Computed values

[DFT-HSE06] wolframite-type GaTaO4 in P2/c, H substituting for O (next to 2 Ga and 1 Ta), 1 in 16 (remark: doubtful: differences from other cells or methods may come from unequal k-meshes, smearings or other settings): max. atomic spin moment ms = 0.319 μB
[DFT-HSE06] Mg2HfPt3(10-10) surface in No. 164, film thickness 11.8 Å: theoretical energy gap = 0.00 eV
[DFT-r2SCAN] TaMo3Se8 in No. 187, Bi substitutional on Se (site 3 of 4), with 12.5% bismuth: DOS within ~0.4 eV of EF = 0.332 states/eV per atom
[DFT-HSE06] Ag4In(10-11) surface in No. 166, film thickness 7.7 Å: theoretical energy gap = 0.00 eV